According to r²SCAN+rVV10, the RbCuSe(11-22) surface (space group #187) has a surface formation energy of 0.42 J/m^2.
At the r²SCAN+rVV10 level, the TiRuAs(21-31) surface (space group #189) shows a surface formation energy of 1.88 J/m^2.
According to DFT (r2SCAN), the Ta2W2B(151) surface (space group #63) has a surface formation energy of 3.56 J/m^2.
At the DFT (r2SCAN) level, the Tc3H(11-23) surface (space group #167) shows a surface formation energy of 2.47 J/m^2.
At the DFT (r2SCAN) level, the ErHgSn(11-20) surface (space group #194) shows a surface formation energy of 0.93 J/m^2.
According to r²SCAN+rVV10, the Al6Sb4Te3(11-23) surface (space group #146) (remark: perhaps lowered by a distortion) has a surface formation energy of 0.73 J/m^2.
According to r²SCAN+rVV10, the Cs2(NO3)Br(210) surface (space group #62) (remark: perhaps lowered by a distortion) has a surface formation energy of 0.27 J/m^2.
At the DFT (r2SCAN) level, the LiScGe(11-21) surface (space group #189) shows a surface formation energy of 1.25 J/m^2.